We ran LAK on r²SCAN geometries on a Zn atom (neighbours O at 1.86, 1.87 and 2.04 Å; nearest metal Zn at 3.18 Å; 3.69 Å from the defect) at interstitial H (charge +1; as a hydroxyl; nearest metals Zn at 2.4 Å, Zn at 2.4 Å, In at 2.7 Å, In at 2.7 Å and In at 2.7 Å) in amorphous InGaZnO4 of low density (5.24 g/cm³) (remark: such values missed their lab check; a learned potential made the glass) and found that its quadrupole coupling C_Q of ⁶⁷Zn is 49.2 MHz and its field-gradient asymmetry η is 0.62.